Formula & System & Theory & Density of states within about 0.2 eV of the Fermi level [states/eV per atom] \\
\hline
1T-titanium diselenide & ultrathin sheet, 1L nanosheet & LDA (VWN) & 0.333 \\